First-principles data

Formula  Symmetry  System  Method  n$_{max}$ at 633 nm
Hf3TiSn4O12  Pm  -  r²SCAN with the gap of HSE06, with independent particles  2.42
orthorhombic magnesium silicon nitride  Pna2$_1$, No. 33  -  r²SCAN with the gap of HSE06, with independent particles  2.00
monoclinic ordered Zr$_{0.75}$Ti$_{0.25}$GeO$_3$  Pm, No. 6  -  r²SCAN with the gap of HSE06, with independent particles  2.27
Ti3W2O12  Pbcn  -  r²SCAN with the gap of HSE06, with independent particles  2.12
tetragonal barium tungsten oxide  -  gap: G0W0, wavelength: 633, height: 127  r²SCAN with the gap of G₀W₀@r²SCAN, with independent particles  1.83
Sr2GaTaO6  I4/m  -  r²SCAN with the gap of HSE06, with independent particles  2.03